When F on the O site in ZrHfO₄ (space group Cmmm) (at the 4g position coordinated by 1 Hf and 2 Zr atoms, mean bond length 2.10 Å) is calculated with DD-RSH-CAM (remark: a lower state may be missing; this method missed its lab check), the (+/0) CTL above the VBM is 5.88 eV and the (+/0) CTL below the CBM is 0.58 eV.
We ran HSE06 on free-standing hexagonal BN monolayer with one N atom replaced by O (remark: such values missed their lab check) and found that its (+/0) CTL above the VBM is 4.01 eV and its vacuum-aligned ε(+1/0) is -2.56 eV.